Computed values

transition-state theory on optB88-vdW//r2SCAN+rVV10 run on bare W(110) surface, tetrakis(dimethylamido)hafnium adsorbed on a full inhibitor layer of trichloro(propyl)silane (bound by Si(nPr)Cl3 → SiC3H7* + 3 Cl*; 1.3 per nm²), less one molecule per cell,, 1.48 nm² periodic slab model (remark: not checked against measurements; the inhibitors move aside, over an unknown barrier; with estimated vibrations) finished: activation energy of non-dissociative desorption at 250 °C (Arrhenius) = 3.43 eV, log10 of the rate coefficient for molecular desorption in s⁻¹ at 150 °C = -17.2, log10 of the rate coefficient for molecular desorption in s⁻¹ at 250 °C = -9.4, log10 of the rate coefficient for molecular desorption in s⁻¹ at 350 °C = -4.1
transition-state theory on r2SCAN+rVV10 run on bare Ru(0001) surface, bis(ethylcyclopentadienyl)ruthenium adsorbed on a full inhibitor layer of pentanenitrile (bound by BuCN → C5H8N* + ½ H2; 2.5 per nm²), less one molecule per cell,, 1.57 nm² periodic slab model (remark: not checked against measurements; with estimated vibrations) finished: activation energy of non-dissociative desorption at 250 °C (Arrhenius) = 1.17 eV, base-10 logarithm of the Arrhenius A factor for non-dissociative desorption in s⁻¹ at 250 °C = 18.5, log10 of the rate coefficient for molecular desorption in s⁻¹ at 150 °C = 4.5, log10 of the rate coefficient for molecular desorption in s⁻¹ at 250 °C = 7.2, log10 of the rate coefficient for molecular desorption in s⁻¹ at 350 °C = 9.0
transition-state theory on optB88-vdW//r2SCAN+rVV10 run on amorphous SiO2 with 4.1 OH per nm², MoO2Cl2 adsorbed on a full inhibitor layer of butylphosphonic acid (bound by BuPO3H2 + OH* → PC4H10O3* + H2O; 3.4 per nm²), 1.45 nm² cell (remark: not checked against measurements; one patch of a glass that a learned potential made; the slab has a lower form; with estimated vibrations) finished: activation energy of non-dissociative desorption at 400 °C (Arrhenius) = 0.81 eV, log10 of the rate coefficient for molecular desorption in s⁻¹ at 250 °C = 9.5, log10 of the rate coefficient for molecular desorption in s⁻¹ at 400 °C = 11.3, log10 of the rate coefficient for molecular desorption in s⁻¹ at 550 °C = 12.3
transition-state theory on HSE06-D3(BJ)//r2SCAN+rVV10 run on NH₂/NH-terminated amorphous Si₃N₄ (4.3 NH₂/nm², 4.3 NH/nm²), bis(ethylcyclopentadienyl)ruthenium adsorbed on a full inhibitor layer of acetylacetone (enol) (bound by Hacac + NH2* → C5H7O2* + NH3; 3.4 per nm²), 1.16 nm² periodic slab model (remark: not checked against measurements; one patch of a glass that a learned potential made; the slab has a lower form; with estimated vibrations) finished: activation energy of non-dissociative desorption at 250 °C (Arrhenius) = 0.65 eV, log10 of the rate coefficient for molecular desorption in s⁻¹ at 150 °C = 10.5, log10 of the rate coefficient for molecular desorption in s⁻¹ at 250 °C = 12.0, log10 of the rate coefficient for molecular desorption in s⁻¹ at 350 °C = 13.0